Compound; Space group; Case; Method; Remark; Result
Mg2PdZn5; I4/mmm; Mn substituting for Mg, 1 in 8; MACE-MPA-0 (machine-learned potential); -; substitution energy 0.3 eV
Nb2GaC MAX phase; P63/mmc; Sn substituting for Ga, 1 in 8; r2SCAN+SOC; -; density of states N(E) averaged over approximately E_F ± 0.4 eV 0.400 states/eV per atom
In1 Se6 Tl1 Zn3; R3; -; PET-OMat-S+D3(BJ) (machine-learned potential); -; heat of formation -0.5 eV atom⁻¹
Pt2 Pu1 Si2(100) surface; P4/nmm; film 4.2 angstroms in thickness; SOGGA; not the ground state; total magnetic moment per atom 1.1 Bohr magnetons per atom
YAuGa6; P4/mmm; neutral Y-on-Ga antisite (next to 5 Ga), 32-atom cell, from the pure elements; TM; doubtful: it includes the strain energy of another functional's geometry; defect formation enthalpy ΔH_f 0.0 eV
Pt4 S1 Se3; Pm-3m; -; DFT-PBEsol; -; average volume per atom 17 Å^3/atom
Ir1 Pt3; Pm-3m; Rh(Ir) defect, 1 in every 8 substituted; DFT (LDA); doubtful: it includes the strain energy of another functional's geometry; substitution energy -0.4 eV
Co1 Ni5; P4/mmm; -; DFT-PBEsol; -; "density of states N(E) averaged over approximately E_F ± 0.2 eV 1.352 states/eV per atom; spin polarization near the Fermi level -75.59 %; Voigt–Reuss–Hill shear modulus 116.5 GPa; Young's modulus E in the Hill approximation 299.6 GPa; C11 427.8 GPa; C12 95.45 GPa"
Al1 Ga1 In2 S6(010) surface; C2/c; film 7.8 angstroms in thickness; HSE03; -; ionisation energy 6.5 eV
KCNS; Pbcm; (010) surface, 16.4 Å film; vdW-DF-C09; -; electron affinity 1.7 eV
As3 Sc4 Te3 Y2; P-1; -; DFT-PBEsol; -; average volume per atom 23 Å^3/atom
Ba2 Bi2 Ge1; C2/m; -; DFT-r2SCAN; -; heat of formation -0.8 eV atom⁻¹